Simulation summary

Crystal & Space group & System & Theory & Isotropic HFCC for ¹³C [MHz] & ¹³C anisotropic hyperfine parameter b (A∥ = a + 2b) [MHz] & Spin density integrated over the atom's Voronoi cell [electrons] \\
\hline
3C-SiC & F-43m, no. 216 & C_Si-V_Si associate, 3C polytype, charge -1, spin 3/2, about Cs symmetry, nucleus: C with 1 C at 1.57 Å and 2 Si at 1.89 Å, with the most spin & PBEsol on HSE06 geometries & 33.8 & 19.4 & 0.648 \\
C & Fd-3m, no. 227 & Pd_C, charge +1, spin 1/2, about C3v symmetry, nucleus: C with 4 C at 1.52 to 1.54 Å, 3.64 Å from the atom with the most spin, mean of 3 alike & DD-PBE0 on HSE06 geometries & 8.65 & 1.42 & 0.009 \\